{"compound": "GaZn2Rh", "space_group": "P63/mmc", "system": "(0001) surface, 11.9 Å film", "method": "r2SCAN+D3(BJ)", "density of states within about 0.2 eV of the Fermi energy [states/eV per atom]": 0.467}
{"compound": "CaYO4", "space_group": "Cm", "method": "DFT (r2SCAN)", "density of states within about 0.2 eV of the Fermi energy [states/eV per atom]": 0.879}
{"compound": "SnGe6SeS4Te2", "space_group": "Imm2", "method": "DFT-PBEsol", "ΔH_f [eV/atom]": -0.19}
{"compound": "CrMoV2", "space_group": "Fm-3m", "method": "MACE-MPA-0 (machine-learned potential)", "bulk modulus K [GPa]": 246}
{"compound": "Pd5SnTe2", "space_group": "I4/mmm", "system": "sheet, 2 layers", "method": "optB88-vdW", "density of states within about 0.2 eV of the Fermi energy [states/eV per atom]": 0.397}
{"compound": "Cu4PbBaO4", "space_group": "I-4m2", "method": "PBEsol+U", "remark": "doubtful: it includes the strain energy of another functional's geometry", "energy relative to the composition-weighted average of BaCu2O2 and PbCu2O2 in their I41/amd forms [meV/atom]": -6.601}
{"compound": "Zr5Hf3N8", "space_group": "R-3m", "system": "Bi incorporated on the Zr sublattice (site 3 of 3), 1 in 10", "method": "DFT (r2SCAN)", "length of lattice vector a [Å]": 6.501, "cell parameter along the c axis [Å]": 15.96, "average nearest-neighbor distance at the 6-coordinate dopant site [Å]": 2.428, "per-atom volume change ΔV/V_0 [%]": 2.306}
{"compound": "NaCl-type indium(II) telluride", "system": "Ge incorporated on the In sublattice, 1 in 16", "method": "MS-B86bl", "remark": "doubtful: it includes the strain energy of another functional's geometry", "energy of substitution [eV]": 0.52}
{"compound": "CuBS2", "space_group": "I-42d", "system": "Se incorporated on the S sublattice, 1 in 16", "method": "r2SCAN+D4", "remark": "doubtful: it includes the strain energy of another functional's geometry", "energy of substitution [eV]": 0.76}
{"compound": "PtLaGeSi", "space_group": "P21/m", "system": "Pb incorporated on the Ge sublattice, 1 in 8", "method": "hybrid DFT (HSE06)", "energy of substitution [eV]": 0.97}
{"compound": "Sc2V3O8", "space_group": "C2/m", "method": "vdW-DF", "magnetic moment [μB per atom]": 0.38}
{"compound": "RbO8", "space_group": "P4/mmm", "system": "neutral Rb interstitial, 36-atom cell, Rb-rich", "method": "r2SCAN+D3(BJ)", "defect formation enthalpy ΔH_f [eV]": -2.03}
{"compound": "AlZrMg14", "space_group": "Amm2", "method": "AM05", "density of states within about 0.4 eV of the Fermi energy [states/eV per atom]": 0.468}
{"compound": "Sr3ScFe2O9", "space_group": "P-3m1", "system": "La substituting for Sr (site 2 of 2), 1 in 9", "method": "DFT-PBEsol", "remark": "doubtful: the cell isn't fully relaxed", "energy of substitution [eV]": -2.51}
{"compound": "AlTiLa3S7", "space_group": "P63", "system": "Se incorporated on the S sublattice (site 3 of 3), 1 in 14", "method": "DFT (r2SCAN)", "energy of substitution [eV]": 0.36}
{"compound": "Al2GaInN4", "space_group": "P-42c", "system": "Mg incorporated on the In sublattice, 1 in 4", "method": "DFT-PBEsol", "energy of substitution [eV]": 0.11}